First-principles data

According to r²SCAN, a single Al adatom on the Al-terminated (001) surface of D0_22-Al3Hf (top atoms shifted to the lowest form found in the cut's own cell) (remark: not checked against measurements) has an attempt frequency ν_0 from Vineyard's formula of 2.4 THz and a magnitude of the imaginary frequency along the reaction coordinate at the barrier top of 1.1 THz.
At the transition-state theory on RPBE level, a single Mo adatom on Co(0001) under 1.5% of biaxial compression (remark: not checked against measurements) shows a jump rate per path along the easiest diffusion direction at 25 °C of 3.4e+07 s⁻¹, a jump rate per path along the easiest diffusion direction at 100 °C of 3.4e+08 s⁻¹, a jump rate per path along the easiest diffusion direction at 250 °C of 4.6e+09 s⁻¹ and a jump rate per path along the easiest diffusion direction at 400 °C of 2e+10 s⁻¹.
At the ωB97M-V/SMD//B3LYP-D4 with no outer waters level, the aqueous conversion of [Co(NH2OH)(H2O)5]²⁺ (octahedral, quartet, ligand bound by 1 O on N, protonated at amine N) to [Co(NH2OH)(H2O)5]²⁺ (octahedral, quartet, ligand bound by 1 amine N, protonated at O on N) (ligand, in any protonation state: hydroxylamine) (remark: not checked against measurements) shows a ΔG°(25 °C) of -6.5 kJ mol⁻¹.
At the r2SCAN+rVV10 level, the etch step (*O)2SnF2 + H2O(g) → (*O)SnF2(OH) + *OH (H2O breaking the Sn-O back bond; once the site has reacted with 1 HF; Sn in place of the reacting Si atom; the site also has a dative bond to *OH) on (101)-oriented α-cristobalite SiO2 with 4.9 single surface silanol groups per square nanometer (1.63 nm² cell) shows a vibrational zero-point correction to ΔE_ads of the unreacted molecule of 0.11 eV and a zero-point energy difference, product minus isolated reactants of 0.07 eV.
According to transition-state theory with Eckart tunneling on ωB97M-V//ωB97X-D3(BJ) (ωB97X-V for some structures), the gas-phase reaction MoOF4 + SiH3OH → Mo(OSiH3)(OH)F4 (second reactant: a molecular model of a lone silanol, in its smallest model; surface modeled: silica) (remark: not checked against measurements) has a log10 per-collision reaction probability (HPL, 100 °C) of -18.1, a log10 per-collision reaction probability (HPL, 200 °C) of -15.5, a log10 per-collision reaction probability (HPL, 300 °C) of -13.8 and a log10 per-collision reaction probability (HPL, 400 °C) of -12.6.
According to LDA on PBEsol geometries, Ni randomly substituted for Al in Ni2Al3 (P-3m1, trigonal) (3.0 per 100 lattice sites, or 5% of the Al sites) has a density of states at the Fermi level of 0.35 states/(eV atom).
At the HSE06-D3(BJ) on r2SCAN+rVV10 geometries level, one N2 molecule on free-standing monolayer h-BN with a triangular nine-atom hole (six B and three N) whose 9 rim atoms each carry one H (at the transition state for passing through) (remark: a lower path may be missing) shows a calculated gap between the highest occupied and lowest unoccupied states at Γ for a sheet supercell of 96 atoms of 4.24 eV.
According to binary-encounter-Bethe (BEB) theory on Hartree-Fock orbitals with an ωB97M-V threshold, gaseous BBr2(SH) (name: dibromo(sulfanyl)borane) (remark: not checked against measurements) has a total electron ionization cross section at 12 eV of 0.425 Å², a total electron ionization cross section at 15 eV of 2.27 Å², a total electron ionization cross section at 20 eV of 5.61 Å², a total electron ionization cross section at 30 eV of 9.73 Å², a total electron ionization cross section at 50 eV of 12.7 Å² and a total electron ionization cross section at 70 eV of 12.9 Å².
At the HSE06 + transition-state theory with r2SCAN prefactors level, an O vacancy binding two H atoms in amorphous In-Ga-O (In:Ga = 1:1) (mean over sites) (remark: a learned potential made the glass; not checked against measurements) shows a log10 of the hop rate (s⁻¹) for the lowest-barrier H jump between metal atoms, charge state 0, 100 °C of -4.9, a log10 of the hop rate (s⁻¹) for the lowest-barrier H jump between metal atoms, charge state 0, 250 °C of 0.3 and a log10 of the hop rate (s⁻¹) for the lowest-barrier H jump between metal atoms, charge state 0, 400 °C of 3.1.
According to r2SCAN on r2SCAN+rVV10 geometries, a C atom (bonded to H, 2 C and Mg; one of 4 alike) of intact adsorbed MgCp2 on bare (100)-oriented silicon surface with asymmetric dimers in a primitive (2×2) pattern (coverage 0.85 per nm²) (remark: partly dissociated, with a bond stretched by over 18%) has a ground-state partial charge on C from Bader analysis of -0.10 e.
At the r²SCAN level, an In atom (bonded to 6 O at 2.08 to 2.35 Å) in amorphous indium gallium zinc oxide with an atomic ratio of In:Ga:Zn = 3:1:1 (defect-free, quenched sample 2) (remark: such values missed their lab check, which had only other elements; a learned potential made the glass; the sign means little, as η is near 1) shows a QCC C_Q for In-115 of -208 MHz and a η (EFG) of 0.98.
According to r2SCAN+rVV10//rev-vdW-DF2, CF4* dissociation to CF3* + F* at the (211) surface of rhodium (remark: not checked against measurements; the slab's lower magnetic state isn't used) has a reaction energy at infinite separation of the adsorbed species of -0.95 eV.
According to rev-vdW-DF2//r2SCAN+rVV10, the reaction NH3(g) → NH2* + H* (dissociative adsorption; NH2 goes to the Al atom and H to the N atom) at two bonded surface atoms (bare Al and bare N) on GaN(10-10) surface without adsorbates (1.32 nm² cell) (remark: r2SCAN+rVV10 missed its lab check on barriers; a state may be no true minimum) has a backward reaction barrier of 1.05 eV.
At the HSE06 on r2SCAN geometries level, a Ga atom (bonded to 5 O at 1.84 to 2.18 Å) in amorphous indium gallium zinc oxide with an atomic ratio of In:Ga:Zn = 2:3:1 (defect-free, quenched sample 1) (remark: such values missed their lab check; a learned potential made the glass) shows a ⁷¹Ga QCC (C_Q) of -17.7 MHz.
At the DD-r2SCAN + one-dimensional multiphonon theory with HSE06 coupling level, the point defect N_Al in AlN (net spin 1 μB at charge +3 and 0 μB at charge +2, in a metastable form at charge +2) (remark: the repulsion is overstated; such values missed their lab check badly, and real capture can be far faster) shows a σ_p(T = 300 K) for direct multiphonon capture of a hole at a defect of charge +2 of 1e-20 cm².
At the ωB97X-D3(BJ) level, the gas-phase addition reaction of MoO2I2 with HCl giving MoO(OH)ClI2 shows a Δ_rS(298 K, 1 bar) of -135.5 J/(mol K) and a ΔZPE_rxn of 13.0 kJ mol⁻¹.
At the HSE06-D3//r2SCAN+rVV10 level, NH2 on Ge(100)(2×1) with a single OH and a single H on each dimer, the OH groups aligned on one side of the row (coverage 0.78 per nm², reacted: NH3 (with H from the surface, unbound)) (remark: not checked against measurements; other products may be lower) shows a reactive adsorption energy from the gas (negative if exothermic) of -2.40 eV.
According to r²SCAN, an O atom (bonded to 1 In, 1 Ga and 2 Zn; 2.60 Å from the defect) at an O vacancy holding two H (charge +2; as one H on metal and a hydroxyl; the missing O was bonded to 1 Ga and 3 Zn; nearest metals Ga at 1.7 Å, Zn at 2.1 Å, Zn at 2.2 Å, Zn at 2.7 Å and Ga at 3.0 Å) in amorphous indium gallium zinc oxide with an atomic ratio of In:Ga:Zn = 1:3:2 (remark: not checked against measurements; a learned potential made the glass; includes a lasting rearrangement of the glass; without the cell's charged background, about 0.2 eV higher per unit of positive charge; with the core hole its sign may differ) has an initial-state chemical shift of the O 1s binding energy from its mean in the defect-free film of 0.24 eV and an initial-state oxygen 1s core-electron binding energy minus that of the same atom without the defect of 0.38 eV.
At the B3LYP-D4/C-PCM level, the second intermediate in the aqueous cleavage of the Ge-O bond of Ge(OH)3-OGe(OH)3 (a cluster model of GeO2) by HF2⁻ (3 further explicit waters, etchant at 1 mol/L, associative path; at this point: adduct) shows an interatomic distance r(Ge-O) for the bond to the departing group of 1.974 Å, a new Ge–F bond length of 1.848 Å and a new bond–leaving group bond angle of 179 deg.
At the r2SCAN+rVV10 on rescaled rev-vdW-DF2 geometries level, one substitutional oxygen atom on the molybdenum sublattice 4.6 Å below the hexagonal MoSi2(10-11) surface terminated by silicon (O relaxes off the site) (remark: the same calculation in rev-vdW-DF2 missed its lab check on pure metals) shows a substitution energy of O for Mo (O referenced to gas-phase H2O minus H2, Mo to solid Mo) of 3.35 eV.
At the B2GP-PLYP-D3(BJ)//ωB97X-D3(BJ) level, the gas-phase dissociative electron attachment e⁻ + VO(NH2)3 → VO(NH2)2 + NH2⁻ (remark: not checked against measurements) shows an E_th (thermochemical, 0 K) of 2.81 eV.
At the GGA-PBEsol level, wurtzite-type AlN with indium substituted on 33.3% of the cation sites ((0001) film at -3% biaxial strain, one quasi-random Al32In16N48 cell, lowest unconstrained path found for polarization reversal in 48 formula units) (remark: not checked against measurements) shows an energy barrier for polarization reversal of 99.3 meV per formula unit.
At the r2SCAN on r2SCAN+rVV10 geometries level, a surface Hf atom (bonded to 6 O; 1.5 Å below the adsorbate-free surface's top heavy atom) beside the adsorbed product of the step O-H* + (O)2Hf(C5H5)(NMe2)* → (O)3Hf(C5H5)* + HNMe2 (earlier: HfCp(NMe2)3 binds at O-H and loses NMe2 as HNMe2, then the grafted group loses NMe2 as HNMe2 to another O-H) on monoclinic HfO2(-111) hydroxylated to 2.3 bridged and 2.3 terminal OH groups/nm² (coverage 0.76 per nm²) (remark: the product may have lower forms) shows a ground-state partial charge on Hf from Bader analysis of 2.67 e and a Bader charge on core-ionised Hf, counting the hole's positive charge of 2.81 e.
At the r2SCAN on r2SCAN+rVV10 geometries level, the reaction Si-C + HBr → Si-Br + H-C of one molecule with one Si-C bond in hydrogenated a-SiCN containing 39 atom % H (Si36N22C28H54 supercell) (at one 1.92 Å bond picked for a low transition state, with the attacked Si bonded to 2 N and 2 C, and the leaving C to 1 H and 3 Si at angles of 93°, 102° and 146° to the bond) (remark: barely checked against measurements; the glass is a bond-switching model; probably about 0.2 eV too low, to judge by coupled cluster on molecules; the highest of 2 saddles) shows a ΔE‡ (relative to the separated gas molecule and glass) of 0.09 eV and a ΔE‡ relative to the molecule's lowest minimum beside the bond of 0.34 eV.
According to CCSD(T)//ωB97X-D3(BJ), gaseous SFCl (name: chlorofluorosulfur) (remark: not checked against measurements) has a first vertical ionization energy of 9.87 eV and a vertical detachment energy of the anion of 3.61 eV.
According to r²SCAN, the bcc Mo(110)/F (12.5 atoms/nm²)/bcc Mo(110) interface (listed from the bottom up, close-packed rows parallel) (remark: this method missed its lab check; an idealized interface; a lower structure may exist) has a work of separation at the weakest cut of 0.90 J m⁻².
At the PBEsol + transition-state theory with r2SCAN vibrations level, Al3V (I4/mmm, tetragonal) (0.2 at.% excess V, D022 structure) (remark: the same calculation in r2SCAN missed its lab check on diffusion in compounds; a lower path may exist) shows a diffusion activation energy Q of V in the c direction at 300 °C (net atomic transport, not tracer) of 2.50 eV, a log10 D_V (cm²/s) at 100 °C, ∥ c, net transport, not tracer of -37.2, a log10 D_V (cm²/s) at 300 °C, ∥ c, net transport, not tracer of -25.4 and a log10 D_V (cm²/s) at 400 °C, ∥ c, net transport, not tracer of -22.1.
According to PW6B95-D3(BJ)//ωB97X-D3(BJ), the entrance-channel complex of the gas-phase MoI4 + Al(CH3)3 → Mo(CH3)I3 + Al(CH3)2I exchange reaction (triplet) (remark: not checked against measurements) has a H(298 K) − ΣH(free reactants, 298 K) of -28.8 kJ mol⁻¹.
According to r²SCAN, the point defect B_Ti in rutile TiO2 (P42/mnm, tetragonal) has a shortest B–O separation, defect charge +3 of 1.41 Å, an off-center displacement of B (charge state +3) of 0.93 Å, a shortest B–O separation, defect charge -1 of 1.38 Å and an off-center displacement of B (charge state -1) of 1.13 Å.
At the r2SCAN with semicore states level, an In atom (bonded to 6 O at 2.06 to 2.45 Å) (the higher in coupling of 2 such) in amorphous indium gallium zinc oxide with an atomic ratio of In:Ga:Zn = 2:2:1 (defect-free, quenched sample 6) (remark: such values missed their lab check, which had only other elements; a learned potential made the glass) shows a QCC C_Q for In-115 of 364 MHz.
At the LAK on r2SCAN geometries level, an O vacancy (charge +1; the missing O was bonded to 3 Ga; nearest metals Ga at 1.7 Å, Ga at 2.5 Å, Ga at 2.6 Å, Ga at 3.6 Å and Ga at 3.6 Å) in Ga2O3 in the amorphous state (remark: not checked against measurements; a learned potential made the glass; this form is never the stable one in HSE06) shows a square root of the second central moment of the full EPR spectrum due to In, Ga and H hyperfine interactions of 179.0 mT, an rms EPR linewidth ΔB_rms (whole pattern, In, Ga and H hyperfine structure, top-contributing nucleus left out) of 4.4 mT and a spin PR (fraction of the ~180-atom supercell) of 0.018.
According to r²SCAN, a Ga atom (bonded to 5 O at 1.85 to 2.07 Å) (the higher in coupling of 2 such) in amorphous indium-gallium oxide (1:5 In:Ga) (defect-free, quenched sample 1) (remark: such values missed their lab check; a learned potential made the glass) has a ⁷¹Ga QCC (C_Q) of -21.6 MHz and a η (EFG) of 0.19.